Relaxed structures from a DFT study of an adatom of Nb on free-standing monolayer 2H-MoS2

They can include metastable forms and reference structures, such as a clean host or a free molecule. Learned potentials proposed many of the starting structures, and made any amorphous part.

A slab (Mo36NbS72, charge -2, net moment 3 μB), relaxed in HSE06:
109
Lattice="18.902 0 0 -9.451 16.3696 0 0 0 19" pbc="T T F"
S -0.006 1.834 7.318
S 3.153 1.82 7.273
S 6.304 1.82 7.263
S 9.463 1.82 7.27
S 12.621 1.817 7.298
S 15.756 1.786 7.349
S -1.581 4.535 7.295
S 4.729 4.548 7.263
S 11.035 4.547 7.281
S 14.185 4.528 7.303
S 1.574 4.556 7.269
S 7.886 4.553 7.266
S -3.156 7.27 7.281
S -0.004 7.272 7.27
S 3.153 7.283 7.261
S 6.308 7.284 7.27
S 9.457 7.282 7.281
S 12.602 7.275 7.286
S -4.731 10 7.281
S -1.578 10.002 7.268
S 1.574 10.006 7.265
S 4.729 10.011 7.274
S 7.884 10.021 7.298
S 11.014 10.018 7.303
S -6.314 12.732 7.296
S -3.156 12.728 7.27
S 0.003 12.729 7.265
S 3.161 12.738 7.285
S 6.313 12.754 7.33
S 9.426 12.751 7.348
S -7.867 15.446 7.319
S -4.718 15.454 7.268
S -1.568 15.458 7.261
S 1.583 15.458 7.274
S 4.752 15.458 7.331
S 7.904 15.476 7.435
Mo 0.077 0.046 8.847
Mo 3.186 0.005 8.826
Mo 4.732 2.732 8.811
Mo 7.881 2.73 8.808
Mo 11.03 2.728 8.826
Mo 1.598 2.756 8.826
Mo -3.146 5.464 8.838
Mo 0.002 5.463 8.824
Mo 3.155 5.468 8.808
Mo 6.305 5.459 8.808
Mo 9.455 5.458 8.819
Mo 12.603 5.456 8.833
Mo -4.724 8.185 8.827
Mo -1.576 8.186 8.817
Mo 1.575 8.187 8.808
Mo 4.724 8.185 8.811
Mo 7.878 8.186 8.826
Mo 11.027 8.185 8.833
Mo -6.292 10.912 8.838
Mo -3.149 10.911 8.817
Mo -0.001 10.912 8.81
Mo 3.144 10.909 8.818
Mo 6.29 10.904 8.839
Mo -4.718 13.64 8.824
Mo -1.573 13.639 8.808
Mo 1.569 13.637 8.818
Mo -3.139 16.367 8.807
Mo 0.001 16.367 8.81
Mo 3.137 16.364 8.839
Mo 14.177 2.72 8.866
Mo 17.314 2.741 8.865
Mo 9.446 10.916 8.866
Mo 4.71 13.631 8.864
Mo 7.854 13.62 8.933
Mo 11.031 13.621 8.865
Mo 6.273 16.359 8.933
S 3.172 1.831 10.365
S 6.308 1.82 10.351
S 9.447 1.815 10.357
S 12.584 1.816 10.389
S 15.747 1.837 10.437
S 7.876 4.547 10.355
S 11.021 4.547 10.37
S -1.57 4.578 10.387
S 1.591 4.575 10.366
S 4.731 4.552 10.351
S 14.176 4.557 10.387
S -3.147 7.287 10.373
S 0.005 7.283 10.361
S 3.152 7.281 10.354
S 6.295 7.272 10.358
S 9.45 7.27 10.37
S 12.605 7.277 10.375
S -4.713 10 10.373
S -1.571 10.006 10.359
S 1.567 9.999 10.357
S 4.708 9.987 10.368
S 7.865 9.99 10.388
S 11.035 9.996 10.388
S -6.271 12.72 10.387
S -3.141 12.731 10.361
S -0.007 12.726 10.357
S 3.122 12.715 10.38
S 6.252 12.676 10.42
S 9.466 12.717 10.437
S 4.654 15.445 10.419
S -4.693 15.46 10.366
S -1.57 15.458 10.354
S 1.553 15.452 10.368
S 0.025 1.912 10.462
S -7.783 15.434 10.461
S 7.536 15.263 10.778
Nb 9.334 16.301 11.739

A slab (Mo36NbS72, net moment 1 μB), relaxed in r2SCAN+rVV10:
109
Lattice="19.0338 0 0 -9.5169 16.4837 0 0 0 19" pbc="T T F"
S 0.008 1.894 6.807
S -6.286 12.795 6.808
S 9.483 12.792 6.833
S -7.942 15.561 6.805
S 7.889 15.552 6.833
S 3.169 1.799 6.868
S 6.335 1.826 6.888
S 9.508 1.829 6.898
S 12.679 1.831 6.895
S 15.849 1.83 6.876
S -1.59 4.594 6.872
S 1.596 4.594 6.871
S 4.757 4.568 6.888
S 7.925 4.571 6.898
S 11.095 4.574 6.896
S 14.27 4.579 6.888
S -3.17 7.327 6.884
S 0.007 7.335 6.882
S 3.181 7.331 6.889
S 6.346 7.319 6.898
S 9.512 7.317 6.895
S 12.687 7.321 6.888
S -4.746 10.061 6.872
S -1.575 10.074 6.882
S 1.597 10.079 6.89
S 4.767 10.073 6.895
S 7.942 10.063 6.894
S 11.096 10.063 6.876
S -3.154 12.82 6.871
S 0.009 12.825 6.889
S 3.177 12.827 6.895
S 6.339 12.817 6.882
S -4.788 15.58 6.868
S -1.596 15.571 6.888
S 1.581 15.572 6.897
S 4.756 15.582 6.894
Mo -0.017 0.031 8.305
Mo -7.912 13.705 8.306
Mo 15.87 0.014 8.437
Mo 1.586 2.744 8.408
Mo 4.742 2.727 8.436
Mo 14.273 2.748 8.443
Mo -1.582 2.751 8.41
Mo -3.171 5.496 8.439
Mo 0.003 5.498 8.43
Mo 3.174 5.494 8.439
Mo 12.686 5.492 8.446
Mo -4.756 8.242 8.439
Mo -1.581 8.244 8.439
Mo 1.592 8.245 8.443
Mo 11.103 8.238 8.444
Mo -6.339 10.99 8.41
Mo -3.167 10.989 8.43
Mo 0.006 10.992 8.443
Mo 3.181 10.994 8.449
Mo 6.356 10.992 8.447
Mo 9.534 10.989 8.438
Mo -4.761 13.737 8.408
Mo -1.585 13.737 8.439
Mo 4.767 13.744 8.447
Mo 7.937 13.739 8.411
Mo -6.417 16.441 8.419
Mo -3.198 16.478 8.436
Mo 9.506 -0.002 8.451
Mo 12.685 0.003 8.454
Mo 7.918 2.739 8.452
Mo 11.096 2.745 8.454
Mo 6.338 5.485 8.451
Mo 9.512 5.489 8.454
Mo 4.763 8.242 8.451
Mo 7.932 8.236 8.454
Mo 1.589 13.74 8.451
S 0.029 1.797 9.943
S -6.359 12.861 9.943
S 3.128 1.78 9.973
S 6.32 1.817 10
S 9.505 1.827 10.009
S 12.688 1.835 10.007
S 15.875 1.847 9.985
S -1.577 4.569 9.984
S 1.586 4.567 9.98
S 4.744 4.558 9.999
S 7.922 4.57 10.009
S 11.101 4.577 10.008
S 14.278 4.581 9.998
S -3.168 7.328 9.995
S 0.003 7.324 9.993
S 3.173 7.323 10.001
S 6.343 7.318 10.008
S 9.52 7.323 10.007
S 12.693 7.327 9.998
S -4.762 10.085 9.984
S -1.586 10.076 9.993
S 1.591 10.076 10.001
S 4.768 10.077 10.004
S 7.946 10.076 9.998
S 11.124 10.077 9.985
S -3.182 12.826 9.98
S -0.002 12.822 10.001
S 3.181 12.827 10.004
S 6.363 12.831 9.989
S 9.545 12.874 10.007
S -4.825 15.555 9.973
S -1.611 15.565 9.999
S 1.579 15.569 10.008
S 4.768 15.579 9.998
S 7.991 15.565 10.006
Nb -8.581 15.193 10.477
S -7.431 15.854 12.195

A slab (Mo36NbS72, net moment 1 μB), relaxed in HSE06:
109
Lattice="18.902 0 0 -9.451 16.3696 0 0 0 19" pbc="T T F"
S 0.009 1.88 6.812
S -6.243 12.709 6.812
S 9.42 12.703 6.836
S 7.835 15.446 6.835
S -7.886 15.453 6.817
S 3.146 1.783 6.874
S 6.29 1.812 6.889
S 9.441 1.816 6.895
S 12.591 1.818 6.892
S 15.739 1.817 6.875
S 4.723 4.535 6.888
S 7.869 4.539 6.895
S 11.018 4.542 6.892
S 14.171 4.547 6.884
S -1.579 4.562 6.869
S 1.585 4.561 6.871
S -3.147 7.277 6.879
S 0.008 7.284 6.878
S 3.159 7.28 6.887
S 6.302 7.268 6.895
S 9.446 7.266 6.892
S 12.599 7.27 6.884
S -4.713 9.992 6.869
S -1.564 10.005 6.878
S 1.586 10.009 6.887
S 4.735 10.004 6.892
S 7.888 9.995 6.893
S 11.019 9.993 6.876
S -3.133 12.732 6.871
S 0.009 12.737 6.887
S 3.156 12.738 6.892
S 6.298 12.73 6.882
S -4.758 15.473 6.874
S -1.586 15.464 6.888
S 1.57 15.464 6.895
S 4.724 15.474 6.893
Mo 18.881 0.031 8.307
Mo 11.044 13.608 8.308
Mo 9.44 -0.001 8.441
Mo 12.597 0.004 8.443
Mo 15.759 0.015 8.43
Mo -1.574 2.734 8.401
Mo 1.574 2.727 8.402
Mo 4.71 2.708 8.43
Mo 7.864 2.721 8.442
Mo 11.019 2.726 8.442
Mo 14.173 2.73 8.432
Mo 6.294 5.447 8.441
Mo -3.149 5.459 8.426
Mo 0.003 5.461 8.419
Mo 3.152 5.457 8.43
Mo 9.446 5.451 8.442
Mo 12.598 5.454 8.434
Mo -4.723 8.184 8.426
Mo -1.57 8.187 8.426
Mo 1.581 8.188 8.432
Mo 4.73 8.185 8.44
Mo 7.877 8.179 8.443
Mo 11.027 8.18 8.433
Mo -6.294 10.911 8.402
Mo -3.145 10.912 8.419
Mo 0.007 10.916 8.431
Mo 3.159 10.918 8.438
Mo 6.312 10.916 8.437
Mo 9.468 10.912 8.431
Mo -4.726 13.64 8.402
Mo -1.574 13.642 8.43
Mo 1.578 13.645 8.44
Mo 4.734 13.649 8.437
Mo 7.884 13.645 8.405
Mo -6.37 16.329 8.419
Mo -3.175 16.365 8.43
S 0.024 1.793 9.93
S -6.31 12.764 9.93
S 3.107 1.773 9.961
S 6.278 1.805 9.985
S 9.44 1.815 9.99
S 12.6 1.823 9.988
S 15.763 1.837 9.968
S -1.568 4.541 9.965
S 1.574 4.539 9.963
S 4.711 4.528 9.982
S 7.867 4.539 9.99
S 11.024 4.546 9.988
S 14.179 4.55 9.978
S -3.146 7.277 9.974
S 0.003 7.274 9.974
S 3.151 7.274 9.982
S 6.299 7.268 9.989
S 9.454 7.271 9.988
S 12.606 7.275 9.978
S -4.727 10.012 9.965
S -1.574 10.006 9.973
S 1.58 10.006 9.981
S 4.735 10.007 9.986
S 7.889 10.004 9.981
S 11.048 10.003 9.968
S -3.157 12.734 9.963
S -0.001 12.733 9.982
S 3.158 12.737 9.985
S 6.319 12.742 9.972
S 9.477 12.782 9.992
S -4.786 15.444 9.962
S -1.598 15.456 9.982
S 1.568 15.461 9.989
S 4.733 15.471 9.981
S 7.932 15.458 9.991
Nb -8.521 15.088 10.478
S -7.382 15.744 12.188

A slab (Mo36NbS72, charge +2, net moment 3 μB), relaxed in HSE06:
109
Lattice="18.902 0 0 -9.451 16.3696 0 0 0 19" pbc="T T F"
S 0 1.823 7.149
S 3.155 1.82 7.129
S 6.3 1.821 7.111
S 9.451 1.82 7.101
S 12.602 1.821 7.111
S 15.747 1.82 7.129
S -1.58 4.536 7.126
S 1.581 4.536 7.126
S 4.728 4.543 7.111
S 7.877 4.546 7.1
S 11.026 4.546 7.1
S 14.174 4.543 7.111
S -3.152 7.271 7.104
S 0 7.264 7.109
S 3.153 7.271 7.104
S 6.303 7.273 7.101
S 9.451 7.273 7.1
S 12.599 7.273 7.101
S -4.729 10.002 7.104
S -1.577 10.001 7.101
S 1.578 10.001 7.101
S 4.73 10.002 7.104
S 7.879 10.001 7.112
S 11.023 10.001 7.112
S -6.312 12.731 7.127
S -3.16 12.736 7.109
S 0 12.733 7.101
S 3.16 12.736 7.109
S 6.313 12.731 7.126
S 9.451 12.725 7.129
S -7.87 15.456 7.149
S -4.732 15.468 7.126
S -1.577 15.462 7.104
S 1.577 15.462 7.104
S 4.732 15.468 7.126
S 7.871 15.456 7.149
Mo 9.451 5.455 8.649
Mo 0 10.912 8.648
Mo 3.163 0.019 8.692
Mo 6.308 0.003 8.663
Mo 9.451 0.002 8.651
Mo 12.595 0.003 8.663
Mo 15.739 0.019 8.692
Mo 1.599 2.728 8.692
Mo 4.736 2.733 8.673
Mo 7.88 2.73 8.653
Mo 11.023 2.73 8.653
Mo 14.167 2.733 8.672
Mo 17.303 2.728 8.692
Mo 0 5.45 8.669
Mo 3.158 5.459 8.662
Mo 6.306 5.457 8.653
Mo 12.597 5.457 8.653
Mo 15.745 5.459 8.662
Mo -1.577 8.182 8.652
Mo 1.577 8.182 8.652
Mo 4.728 8.182 8.651
Mo 7.877 8.178 8.653
Mo 11.025 8.178 8.653
Mo 14.174 8.182 8.651
Mo -3.152 10.911 8.652
Mo 3.153 10.911 8.652
Mo 6.301 10.904 8.663
Mo 9.451 10.9 8.673
Mo 12.601 10.904 8.663
Mo -4.73 13.642 8.669
Mo -1.575 13.642 8.652
Mo 1.576 13.642 8.652
Mo 4.73 13.642 8.669
Mo 7.887 13.619 8.692
Mo 11.015 13.619 8.693
Mo -9.451 16.368 8.667
S 0 1.836 10.237
S 3.181 1.835 10.238
S 6.32 1.823 10.211
S 9.451 1.82 10.201
S 12.583 1.823 10.211
S 15.721 1.835 10.237
S 7.881 4.549 10.201
S 11.021 4.549 10.201
S -1.588 4.568 10.219
S 1.589 4.568 10.219
S 4.74 4.56 10.211
S 14.163 4.56 10.211
S -3.154 7.282 10.204
S 0 7.281 10.204
S 3.154 7.282 10.204
S 6.303 7.273 10.201
S 9.451 7.268 10.201
S 12.6 7.273 10.201
S -4.72 9.995 10.204
S -1.574 10.003 10.198
S 1.574 10.003 10.198
S 4.72 9.995 10.204
S 7.871 9.983 10.211
S 11.031 9.983 10.211
S -6.288 12.707 10.22
S -3.144 12.727 10.204
S 0 12.729 10.198
S 3.145 12.727 10.204
S 6.288 12.707 10.22
S 9.451 12.695 10.238
S -7.857 15.448 10.24
S 7.858 15.449 10.24
S -4.699 15.459 10.219
S -1.566 15.458 10.204
S 1.566 15.458 10.204
S 4.699 15.459 10.219
Nb 0 0.001 11.9

A slab (Mo36NbS72, charge +1, net moment 4 μB), relaxed in HSE06:
109
Lattice="18.902 0 0 -9.451 16.3696 0 0 0 19" pbc="T T F"
S 3.142 1.814 7.215
S 6.289 1.82 7.181
S 9.445 1.82 7.165
S 12.6 1.82 7.172
S 15.747 1.817 7.194
S -1.577 4.54 7.181
S 1.576 4.531 7.195
S 4.721 4.537 7.182
S 7.869 4.544 7.165
S 11.02 4.545 7.159
S 14.172 4.544 7.167
S -3.151 7.274 7.156
S 0.002 7.268 7.166
S 3.151 7.27 7.167
S 6.298 7.271 7.165
S 9.446 7.273 7.16
S 12.597 7.274 7.155
S -4.727 10.004 7.156
S -1.574 10.005 7.156
S 1.58 10.004 7.161
S 4.729 10.004 7.167
S 7.876 10.003 7.173
S 11.02 10.003 7.167
S -6.308 12.735 7.181
S -3.156 12.738 7.166
S 0.003 12.736 7.161
S 3.163 12.739 7.173
S 6.315 12.738 7.193
S 9.447 12.73 7.196
S -4.739 15.469 7.194
S -1.579 15.464 7.167
S 1.577 15.463 7.166
S 4.738 15.47 7.192
S -0.001 1.801 7.253
S -7.892 15.468 7.252
S 7.901 15.475 7.256
Mo 6.307 0 8.727
Mo 9.45 0.001 8.713
Mo 12.594 0.003 8.724
Mo 4.728 2.73 8.746
Mo 7.874 2.729 8.718
Mo 11.02 2.731 8.713
Mo 14.164 2.736 8.73
Mo -0.002 5.459 8.73
Mo 3.153 5.462 8.728
Mo 6.3 5.456 8.719
Mo 9.447 5.455 8.709
Mo 12.595 5.458 8.707
Mo 15.744 5.464 8.715
Mo -1.576 8.186 8.706
Mo 1.576 8.187 8.712
Mo 4.726 8.184 8.714
Mo 7.874 8.179 8.714
Mo 11.024 8.179 8.708
Mo 14.174 8.184 8.702
Mo -3.15 10.912 8.706
Mo 0.001 10.914 8.706
Mo 3.152 10.914 8.714
Mo 6.299 10.906 8.725
Mo 9.451 10.9 8.731
Mo 12.604 10.903 8.715
Mo -4.724 13.638 8.729
Mo -1.573 13.641 8.711
Mo 1.576 13.643 8.713
Mo 4.73 13.645 8.735
Mo 0.019 0.011 8.811
Mo 3.163 0.003 8.773
Mo 15.734 0.028 8.76
Mo 1.584 2.737 8.774
Mo 17.3 2.744 8.753
Mo 7.891 13.614 8.762
Mo 11.028 13.612 8.754
S 3.169 1.829 10.314
S 6.315 1.819 10.278
S 9.45 1.819 10.263
S 12.582 1.825 10.27
S 15.72 1.846 10.3
S 7.879 4.549 10.264
S -1.595 4.583 10.28
S 1.583 4.584 10.289
S 4.733 4.56 10.279
S 11.021 4.551 10.258
S 14.162 4.564 10.264
S -3.155 7.286 10.255
S -0.003 7.289 10.262
S 3.151 7.287 10.266
S 6.3 7.275 10.263
S 9.451 7.27 10.258
S 12.6 7.275 10.253
S -4.719 9.994 10.255
S -1.574 10.005 10.253
S 1.573 10.006 10.257
S 4.719 9.997 10.266
S 7.872 9.985 10.271
S 11.033 9.984 10.265
S -6.278 12.697 10.28
S -3.14 12.723 10.262
S 0.001 12.729 10.257
S 3.144 12.729 10.267
S 6.287 12.707 10.285
S 9.459 12.693 10.301
S -4.69 15.449 10.289
S 7.839 15.441 10.317
S -1.565 15.455 10.265
S 1.566 15.459 10.265
S 4.697 15.463 10.285
S -0.024 1.945 10.388
S -7.776 15.377 10.39
Nb 0.032 0.017 11.845

A slab (Mo36NbS72, net moment 3 μB), relaxed in HSE06:
109
Lattice="18.902 0 0 -9.451 16.3696 0 0 0 19" pbc="T T F"
S 6.299 1.819 7.249
S 9.456 1.82 7.248
S 4.725 4.545 7.249
S 7.879 4.548 7.246
S 3.151 7.281 7.244
S 6.305 7.279 7.248
S -1.577 10.002 7.247
S 1.577 10.007 7.246
S 0.004 12.732 7.246
S -1.57 15.458 7.244
S -0.013 1.835 7.308
S 3.145 1.815 7.268
S 12.612 1.82 7.273
S 15.746 1.797 7.32
S -1.586 4.54 7.277
S 11.03 4.547 7.256
S 14.177 4.538 7.274
S 1.573 4.553 7.259
S -3.155 7.273 7.257
S -0.004 7.273 7.251
S 9.453 7.278 7.256
S 12.599 7.274 7.26
S -4.729 10.001 7.257
S 4.73 10.011 7.254
S 7.882 10.012 7.273
S 11.019 10.008 7.274
S -6.312 12.725 7.277
S -3.154 12.729 7.252
S 3.164 12.74 7.265
S 9.43 12.738 7.32
S 6.32 12.752 7.306
S -7.868 15.44 7.309
S -4.721 15.455 7.26
S 1.584 15.46 7.254
S 4.753 15.466 7.306
S 7.921 15.486 7.426
Mo 9.452 -0.001 8.794
Mo 12.589 -0.001 8.82
Mo 4.73 2.731 8.804
Mo 7.878 2.729 8.793
Mo 11.023 2.729 8.806
Mo 14.168 2.733 8.841
Mo 17.295 2.745 8.846
Mo 1.588 2.757 8.827
Mo -3.156 5.468 8.817
Mo 0 5.466 8.811
Mo 3.155 5.468 8.797
Mo 6.302 5.457 8.793
Mo 9.45 5.456 8.799
Mo 12.598 5.458 8.81
Mo -4.725 8.185 8.806
Mo -1.576 8.188 8.799
Mo 1.575 8.188 8.793
Mo 4.725 8.186 8.794
Mo 7.875 8.18 8.805
Mo 11.026 8.181 8.81
Mo -6.294 10.902 8.817
Mo -3.148 10.91 8.799
Mo 0 10.913 8.793
Mo 3.147 10.912 8.801
Mo 6.294 10.903 8.82
Mo 9.45 10.902 8.841
Mo -4.718 13.636 8.811
Mo -1.572 13.639 8.793
Mo 1.573 13.639 8.801
Mo 4.719 13.637 8.842
Mo 11.024 13.604 8.847
Mo -6.27 16.367 8.827
Mo -3.138 16.367 8.797
Mo 15.724 0.007 8.905
Mo 0.092 0.054 8.861
Mo 7.869 13.613 8.905
S 6.311 1.82 10.344
S 9.445 1.817 10.344
S 7.874 4.546 10.342
S 4.731 4.555 10.344
S 0.002 7.289 10.348
S 3.151 7.284 10.342
S 6.296 7.271 10.344
S -1.571 10.006 10.345
S 1.57 10.002 10.343
S -3.138 12.727 10.348
S -0.003 12.728 10.343
S -1.567 15.456 10.342
S 3.169 1.83 10.361
S 12.578 1.821 10.369
S 15.73 1.847 10.415
S 0.011 1.921 10.427
S 11.019 4.548 10.352
S -1.582 4.584 10.372
S 1.591 4.584 10.358
S 14.167 4.565 10.37
S -3.149 7.289 10.356
S 9.448 7.268 10.352
S 12.602 7.275 10.356
S -4.713 9.997 10.356
S 4.712 9.99 10.352
S 7.866 9.982 10.369
S 11.037 9.985 10.37
S -6.273 12.707 10.372
S 3.13 12.72 10.362
S 6.263 12.679 10.399
S 9.464 12.698 10.415
S -7.783 15.419 10.426
S -4.686 15.455 10.359
S 1.557 15.454 10.353
S 4.661 15.453 10.399
S 7.572 15.283 10.722
Nb 9.364 16.32 11.756

A slab (Mo36NbS72, charge -1, net moment 6 μB), relaxed in HSE06:
109
Lattice="18.902 0 0 -9.451 16.3696 0 0 0 19" pbc="T T F"
S 6.296 1.821 7.226
S 9.451 1.819 7.216
S 12.607 1.821 7.227
S -1.573 4.54 7.238
S 1.574 4.54 7.238
S 4.725 4.542 7.226
S 7.876 4.547 7.216
S 11.026 4.547 7.216
S 14.178 4.542 7.226
S -3.151 7.275 7.216
S 0 7.269 7.22
S 3.151 7.274 7.216
S 6.301 7.275 7.216
S 9.451 7.275 7.216
S 12.601 7.275 7.216
S -4.726 10.003 7.216
S -1.574 10.004 7.212
S 1.575 10.004 7.212
S 4.726 10.003 7.216
S 7.88 10.007 7.226
S 11.022 10.007 7.226
S -6.306 12.736 7.238
S -3.155 12.735 7.22
S 0 12.731 7.212
S 3.156 12.735 7.22
S 6.306 12.736 7.238
S -4.732 15.462 7.238
S -1.575 15.461 7.216
S 1.576 15.461 7.216
S 4.732 15.462 7.238
S 0 1.794 7.311
S 3.15 1.818 7.253
S 15.753 1.818 7.254
S 9.451 12.733 7.253
S -7.897 15.472 7.311
S 7.898 15.473 7.311
Mo 3.177 0.011 8.806
Mo 6.31 -0.001 8.77
Mo 9.451 -0.001 8.76
Mo 12.593 -0.001 8.771
Mo 15.725 0.011 8.807
Mo 1.599 2.746 8.807
Mo 4.733 2.732 8.784
Mo 7.879 2.729 8.764
Mo 11.023 2.729 8.764
Mo 14.169 2.733 8.784
Mo 17.304 2.746 8.807
Mo -3.154 5.465 8.771
Mo 0 5.464 8.779
Mo 3.154 5.464 8.771
Mo 6.303 5.458 8.764
Mo 9.451 5.456 8.761
Mo 12.599 5.459 8.764
Mo -4.725 8.185 8.76
Mo -1.574 8.188 8.76
Mo 1.574 8.188 8.76
Mo 4.725 8.185 8.76
Mo 7.875 8.182 8.764
Mo 11.027 8.182 8.764
Mo -6.296 10.906 8.771
Mo -3.147 10.912 8.76
Mo 0 10.913 8.756
Mo 3.147 10.912 8.76
Mo 6.296 10.906 8.771
Mo 9.451 10.904 8.784
Mo -4.719 13.637 8.779
Mo -1.573 13.639 8.76
Mo 1.573 13.639 8.76
Mo 4.719 13.638 8.779
Mo 7.872 13.612 8.806
Mo 11.03 13.612 8.806
Mo 0 0 8.863
S 3.175 1.832 10.346
S 6.315 1.82 10.317
S 9.451 1.816 10.307
S 12.588 1.821 10.317
S 15.728 1.833 10.346
S 7.88 4.549 10.307
S 11.023 4.549 10.307
S -1.586 4.582 10.33
S 1.587 4.582 10.33
S 4.734 4.558 10.317
S 14.168 4.559 10.317
S -3.152 7.286 10.309
S 0 7.288 10.312
S 3.152 7.286 10.309
S 6.299 7.276 10.307
S 9.451 7.271 10.307
S 12.603 7.276 10.307
S -4.717 9.996 10.309
S -1.571 10.006 10.304
S 1.572 10.006 10.304
S 4.717 9.996 10.309
S 7.87 9.99 10.317
S 11.032 9.99 10.317
S -6.276 12.705 10.33
S -3.139 12.726 10.311
S 0 12.727 10.304
S 3.139 12.725 10.312
S 6.276 12.704 10.33
S 9.451 12.704 10.346
S -4.689 15.452 10.33
S -1.564 15.456 10.309
S 1.565 15.456 10.309
S 4.69 15.452 10.33
S 0.001 1.948 10.448
S -7.764 15.395 10.447
S 7.764 15.395 10.448
Nb 0 0 11.788

A slab (Mo36NbS72, charge +2, net moment 3 μB), relaxed in rev-vdW-DF2:
109
Lattice="19.0201 0 0 -9.5101 16.4719 0 0 0 19" pbc="T T F"
S 6.337 1.834 7.138
S 9.509 1.833 7.125
S 12.682 1.834 7.138
S 4.757 4.571 7.138
S 7.925 4.576 7.123
S 11.094 4.576 7.123
S 14.262 4.571 7.138
S -3.173 7.315 7.13
S 0 7.306 7.137
S 3.172 7.315 7.13
S 6.342 7.319 7.125
S 9.509 7.32 7.123
S 12.677 7.319 7.125
S -4.761 10.066 7.13
S -1.589 10.064 7.127
S 1.587 10.064 7.127
S 4.76 10.066 7.13
S 7.929 10.066 7.138
S 11.09 10.066 7.138
S -3.183 12.818 7.137
S -0.001 12.815 7.127
S 3.181 12.818 7.137
S -1.589 15.561 7.13
S 1.588 15.561 7.13
S -0.001 1.818 7.206
S 3.171 1.831 7.163
S 15.847 1.831 7.163
S -1.589 4.559 7.159
S 1.588 4.559 7.159
S -6.357 12.816 7.159
S 6.355 12.816 7.159
S 9.509 12.809 7.162
S -7.936 15.563 7.206
S -4.768 15.568 7.159
S 4.767 15.568 7.159
S 7.935 15.563 7.206
Mo 6.347 0.006 8.71
Mo 9.509 0.004 8.696
Mo 12.672 0.006 8.71
Mo 7.929 2.75 8.698
Mo 11.09 2.75 8.698
Mo 4.766 2.752 8.723
Mo 14.253 2.752 8.723
Mo -0.001 5.484 8.72
Mo 3.179 5.494 8.711
Mo 6.346 5.492 8.698
Mo 9.509 5.49 8.693
Mo 12.673 5.492 8.698
Mo 15.84 5.494 8.71
Mo -1.588 8.233 8.698
Mo 1.587 8.233 8.698
Mo 4.758 8.233 8.696
Mo 7.926 8.229 8.698
Mo 11.093 8.229 8.698
Mo 14.261 8.233 8.696
Mo -3.174 10.98 8.698
Mo -0.001 10.981 8.693
Mo 3.172 10.98 8.698
Mo 6.341 10.971 8.71
Mo 9.51 10.968 8.723
Mo 12.678 10.971 8.71
Mo -4.761 13.729 8.72
Mo -1.587 13.729 8.698
Mo 1.585 13.729 8.698
Mo 4.76 13.729 8.72
Mo -0.001 0 8.769
Mo 3.183 0.025 8.751
Mo 15.836 0.025 8.751
Mo 1.613 2.744 8.752
Mo 17.406 2.744 8.752
Mo 7.94 13.702 8.751
Mo 11.079 13.702 8.751
S 6.362 1.837 10.279
S 9.509 1.833 10.266
S 12.657 1.837 10.279
S -0.001 1.888 10.341
S 3.206 1.851 10.317
S 15.812 1.851 10.317
S -1.603 4.604 10.292
S 1.602 4.604 10.292
S 4.772 4.591 10.279
S 7.931 4.579 10.266
S 11.088 4.579 10.266
S 14.247 4.591 10.279
S -3.176 7.33 10.27
S -0.001 7.329 10.272
S 3.175 7.33 10.27
S 6.342 7.319 10.267
S 9.509 7.313 10.266
S 12.677 7.319 10.266
S 7.919 10.043 10.279
S 11.1 10.043 10.279
S -4.75 10.057 10.27
S -1.584 10.066 10.263
S 1.583 10.066 10.263
S 4.749 10.057 10.27
S -6.325 12.782 10.291
S -3.163 12.807 10.272
S -0.001 12.81 10.263
S 3.162 12.807 10.272
S 6.324 12.782 10.291
S 9.509 12.769 10.317
S -7.875 15.527 10.34
S 7.874 15.527 10.339
S -4.722 15.557 10.291
S -1.575 15.556 10.27
S 1.573 15.556 10.27
S 4.721 15.557 10.291
Nb 0 -0.001 11.877
